DFT results

[RuO2(H2O)4]²⁺(aq), octahedral, triplet | B3LYP-D4/C-PCM with no outer waters | highest normal-mode frequency (harmonic) 3785 cm⁻¹
Cl-covered m-HfO2(-111) (terminal: 2.3 nm⁻², bridging: 6.9 nm⁻²), reaction Cl* + MoOCl4 → MoOCl5* (bound by one of its O in the place of that Cl), 1.31 nm² cell | ωB97M-V//r2SCAN+rVV10 (remark: r2SCAN+rVV10 missed its lab check on barriers; includes the strain of a crowded layer) | activation energy from the adsorbed state 1.05 eV | transition-state energy relative to the separated reactants 0.34 eV
tBuCOOH adsorbed on amorphous SiO2 with 4.1 F per nm², coverage 0.69 per nm², intact | r2SCAN+rVV10 (remark: one small patch, and a learned potential made the glass; the surface is metastable, as it has a lower form) | shortest H-bond length, O-H···O, measured from the adsorbate's H to the acceptor O 2.28 Å | maximum adsorption-induced C–C bond length change 0.014 Å
wurtzite AlN with Sc on 8.33% of the cation sites, (0001) film at 0% biaxial strain, one quasi-random Al44Sc4N48 cell | r2SCAN+rVV10 (remark: not checked against measurements) | stiffened longitudinal acoustic velocity along c 10.50 km s⁻¹
reaction Ni(CH2CHCH2)(Cp)* → Ni(CH2CHCH)(Cp)* + H* on Al/Ni-terminated NiAl(110) precovered with 2.1 CH2CHCH2 per nm², 0.94 nm² cell | harmonic transition-state theory on r2SCAN+rVV10//rev-vdW-DF2 (remark: the same calculation in rev-vdW-DF2 missed its lab check on clean surfaces' barriers; may be too fast, as any rise to the separated fragments isn't counted) | lg(k_fwd/s⁻¹) at 200 °C 0.7 | lg(k_fwd/s⁻¹) at 300 °C 2.8 | lg(k_fwd/s⁻¹) at 400 °C 4.3 | log10 of the unblocked reaction probability per gas-surface encounter at 300 °C (no blocking by the layer) -8.1
ZrO2 with molybdenum on 6.25% of its cation sites and charge-compensating vacancies on 3.12% of its cation sites, in the polar orthorhombic Pca2_1 phase, stress-free, one quasi-random Zr29Mo2O64 cell, uniform polarization reversal through the tetragonal structure | HSE06 on r2SCAN+rVV10 geometries (remark: not checked against measurements) | ferroelectric switching barrier 23.7 meV per formula unit
fcc Al(111) / L12 Al3Sc(111) junction, listed from the bottom up, matched at 4:1 surface cells, strained by up to 1.2%, close-packed rows parallel | PBEsol + Landauer transport (remark: the same calculation in r2SCAN missed its lab check on sharp joins of pure metals; an idealized interface) | Sharvin-corrected specific resistance 0.854 fΩ m² | mean electron reflection probability for incidence from the lower Al 66.9 % | average electron reflection probability on incidence from the upper Al3Sc 14.0 % | ballistic Landauer conductance per unit area 0.4734 ×10¹⁵ S/m²
amorphous InGaZnO4, Zn atom (bonded to 4 O; 3.82 Å from the defect) at interstitial H (charge -1; as a hydroxyl; nearest metals Zn at 2.3 Å, Zn at 2.5 Å, Ga at 2.6 Å, Zn at 2.6 Å and Ga at 2.7 Å) | r²SCAN (remark: such values missed their lab check; a learned potential made the glass; metals trap two of the electrons, and in HSE06 such forms are almost never as stable as charge +1) | ⁶⁷Zn C_Q 22.3 MHz | asymmetry ηQ of the quadrupole coupling tensor 0.69
amorphous Al2O3 with 7.2 OH/nm², reaction HCOOH → CHO2* + H*, 1.11 nm² cell | rev-vdW-DF2//r2SCAN+rVV10 (remark: not checked against measurements; one patch of a glass that a learned potential made; the slab has a lower form) | reaction energy with the products still adsorbed, referenced to the separated reactants -1.30 eV
clean RuAl(110) surface, Cl atom (bonded to Al and 2 Ru of the surface) of reacted AlCl3 (split into AlCl2 (on Ru) and Cl (on Al and Ru)), coverage 1.00 per nm² | r2SCAN on r2SCAN+rVV10 geometries (remark: other products may be lower) | Bader charge on Cl in the ground state -0.64 e | final-state partial charge on Cl from Bader analysis, including the charge of the core hole -0.12 e | Bader electrons gained by the adsorbate upon core-hole creation (overestimates the charge transfer) 0.54
GaN, B-on-Ga substitution paired with a P-on-N substitution, charge 0, atom: B with 3 N at 1.64 to 1.65 Å and 1 P at 1.96 Å, part of the defect | r2SCAN ΔSCF (remark: such values missed their lab check, which had only other elements) | B 1s binding energy minus that of boron substituting for gallium in charge state 0 -0.73 eV | initial-state component of the B 1s XPS chemical shift, referenced to boron substituting for gallium in the 0 charge state -0.51 eV | final-state component of the B 1s CLS (vs. B_Ga with q = 0) -0.22 eV
the gas-phase reaction HCl + Si(OH)3(Si(OH)3) → SiH(OH)3 + SiCl(OH)3, second reactant: a molecular model of an oxygen vacancy, which is an Si-Si bond; surface modeled: silica | transition-state theory with Eckart tunneling on CCSD(T)//ωB97X-D3(BJ) (remark: not checked against measurements) | log₁₀[k∞(100 °C)/(cm³ molec⁻¹ s⁻¹)] -26.6 | log₁₀[k∞(200 °C)/(cm³ molec⁻¹ s⁻¹)] -23.9 | log₁₀[k∞(300 °C)/(cm³ molec⁻¹ s⁻¹)] -22.1 | log₁₀[k∞(400 °C)/(cm³ molec⁻¹ s⁻¹)] -20.8